Computed values

Compound; Symmetry; System; Theory; Work function [eV]
TbIrSi₃ (001) surface; I4mm, No. 107; top layer Tb, then Si; r2SCAN meta-GGA; 3.44
FeIr₃ (110) surface; Pm3̄m, No. 221; top layer half a plane of Ir, then FeIr; r2SCAN meta-GGA; 4.84
Pt5ZnAs; P4/mmm; (101) surface, ending in Pt over Pt and Pt; r2SCAN meta-GGA; 4.93
Ta₂CN (001) surface; P4/mmm, No. 123; top layer TaC, then TaN; r2SCAN meta-GGA; 3.66